1. bare Ni(111) surface, ordered monolayer of the carboxylic acid C12H24O3 (R-COOH → RCOO* + ½ H2, R = 11-hydroxyundecyl), grafting density 3.85 molecules/nm², 1 per simulation cell: rev-vdW-DF2 (remark: not checked against measurements; uncertain by about 0.2 μB) Δμ<sub>spin</sub> of the ferromagnetic slab (coated − uncoated) 0.1 μB per molecule
2. bare Co(0001) surface, ordered monolayer of the thiol C11H25NS (R-SH → RS* + ½ H2, R = 11-aminoundecyl), grafting density 5.44 molecules/nm², 2 per simulation cell: rev-vdW-DF2 (remark: not checked against measurements; uncertain by about 0.2 μB) Δμ<sub>spin</sub> of the ferromagnetic slab (coated − uncoated) -0.4 μB per molecule